* amorphous SiO₂ with 4.1 OH per 100 Å² of surface, reaction [C2H3O2]* + Mo(PhEt)2 → [C2H3O2]Mo(PhEt)* + PhEt (Mo(PhEt)2 = bis(ethylbenzene)molybdenum) at a full inhibitor layer of acetic acid (bound by AcOH + OH* → C2H3O2* + H2O; 3.4 per nm²), supercell area of 1.45 nm²: rev-vdW-DF2//r2SCAN+rVV10 (remark: not checked against measurements; from a constrained structure, not a true saddle; one patch of a glass that a learned potential made; the slab has a lower form) TS energy relative to separated reactants 1.43 eV, barrier height measured from the adsorbed state 1.99 eV
* (1̄11) facet of monoclinic HfO₂ bearing 2.3 terminal and 2.3 bridging hydroxyl (OH) groups per square nanometer, reaction aniline → NHPh* + H* (by N-H scission), supercell area of 1.31 nm²: optB88-vdW//r2SCAN+rVV10 (remark: r2SCAN+rVV10 missed its lab check on barriers; the reference surface relaxed to a lower form; the surface rearranged as it relaxed) TS energy relative to separated reactants -0.71 eV
* W (110), bare, reaction Hf(NMe2)4 → C8H23HfN4* + H* (by C-H scission; Hf(NMe2)4 = tetrakis(dimethylamido)hafnium) at a full inhibitor layer of methoxytrimethylsilane (bound by SiMe3(OMe) → SiC4H11O* + ½ H2; 2.7 per nm²), supercell area of 1.48 nm²: optB88-vdW//r2SCAN+rVV10 (remark: not checked against measurements; an unconfirmed saddle) TS energy relative to separated reactants 0.64 eV, barrier height measured from the adsorbed state 1.44 eV, change in transition-state energy on inhibition, inhibited minus uninhibited, most favourable site on each surface 3.57 eV
* amorphous Al₂O₃ with 7.2 OH per 100 Å² of surface, reaction O-[C2H6ClSi]* + MoO2Cl2 → O-MoO2Cl* + [C2H6ClSi]Cl at a full inhibitor layer of dichlorodimethylsilane (bound by SiMe2Cl2 + H* → SiC2H6Cl* + HCl; 3.6 per nm²), supercell area of 1.11 nm²: r2SCAN+rVV10 (remark: not checked against measurements; one patch of a glass that a learned potential made; the slab has a lower form) TS energy relative to separated reactants 1.53 eV, barrier height measured from the adsorbed state 1.97 eV, adsorbed-product state energy with respect to the isolated reactants 0.96 eV, reaction energy between isolated reactants and isolated products -0.02 eV
* Mo (110), bare, reaction InMe3 → InMe2* + Me* (InMe3 = trimethylindium) at a full inhibitor layer of aniline (bound by aniline → C6H6N* + ½ H2; 2.6 per nm²), supercell area of 1.54 nm²: optB88-vdW//r2SCAN+rVV10 (remark: not checked against measurements; an unconfirmed saddle) TS energy relative to separated reactants 1.16 eV
* amorphous Si₃N₄ with 4.3 NH₂ and 4.3 NH per 100 Å² of surface, reaction N-H* + Hf(NMe2)4 → N-Hf(NMe2)3* + HNMe2 (Hf(NMe2)4 = tetrakis(dimethylamido)hafnium), supercell area of 1.16 nm²: HSE06-D3(BJ)//r2SCAN+rVV10 (remark: r2SCAN+rVV10 missed its lab check on barriers; crowded by its periodic images; its edge-sharing tetrahedra may be unusually reactive; one patch of a glass that a learned potential made; the slab has a lower form) TS energy relative to separated reactants -0.93 eV
* Ru (0001), bare, reaction [C2H5O]* + Ru(tmm)(CO)3 → [C2H5O]Ru(tmm)(CO)2* + CO (Ru(tmm)(CO)3 = tricarbonyl(trimethylenemethane)ruthenium) at a full inhibitor layer of ethanol (bound by EtOH → C2H5O* + ½ H2; 5.7 per nm²), less one molecule per cell,, supercell area of 1.57 nm²: rev-vdW-DF2//r2SCAN+rVV10 (remark: not checked against measurements; the top may be a constrained point on the way into the layer) TS energy relative to separated reactants 0.20 eV
* amorphous Ta₂O₅ with 4.7 OH per 100 Å² of surface, reaction O-H* + MoOCl4 → O-MoCl4(OH)*, supercell area of 1.27 nm²: ωB97M-V//r2SCAN+rVV10 (remark: r2SCAN+rVV10 missed its lab check on barriers; one patch of a glass that a learned potential made; the slab has a lower form) TS energy relative to separated reactants -0.57 eV